DFT results

gaseous CF2ClCF2Cl, name: 1,2-dichlorotetrafluoroethane by ωB97M-V//ωB97X-D3(BJ) → Cl 3p share of the extra electron's orbital in the much stretched anion 41 %, C 2p share of the extra electron's orbital in the much stretched anion 31 %, F 2p share of the extra electron's orbital in the much stretched anion 10 %, C 2s share of the extra electron's orbital in the much stretched anion 10 %, share of the extra electron's orbital in the much stretched anion that lies outside the free atoms' occupied shells 6 %, root-mean-square radius of the extra electron's orbital in the much stretched anion 2.0 Å